Calculated properties

When the (001) surface of La2CrO6 (C2/c) (4.0 Å film) is calculated with HISS+SOC (remark: doubtful: it includes the strain energy of another functional's geometry), the E_surf is 0.74 J/m².
When HfSn3S8 (R-3m, no. 166) is calculated with PET-MAD-S 1.6 (machine-learned potential), the alloy formation enthalpy from the Fd-3m parent compounds SnS2 and HfS2 is 29.35 meV/atom.
We ran r2SCAN on Si3CGe2 (C2221, no. 20) and found that its lattice parameter a is 5.180 Å, its cell length b is 15.19 Å and its unit-cell parameter c is 5.118 Å.
We ran r2SCAN on K2Ag2TiS4 (P1, no. 1) and found that its E_form is -1.05 eV per atom.
When the (100) surface of RbCaSb (P4/nmm) (13.3 Å film) is calculated with r2SCAN, the electron affinity (EA) is 2.18 eV.
When the (10-10) face of RuCo3 (P-3m1, no. 164) (film thickness 8.9 Å) is calculated with r2SCAN, the E_surf is 2.20 J/m².
When Mg2Hg4Se5S (P1, no. 1) is calculated with PET-MAD-S 1.6 (machine-learned potential), the bulk modulus is 48 GPa.
We ran HSE06 on a Fe substitutional on Al in RhGa4Al (I4/mcm, no. 140) (25% Fe substitution) and found that its DOS near EF (about ±0.4 eV) is 0.311 states/eV per atom, its spin polarization near the Fermi level is 6.76 %, its cell spin magnetic moment is 2.796 μ_B and its largest atomic spin magnetic moment is 3.210 μ_B.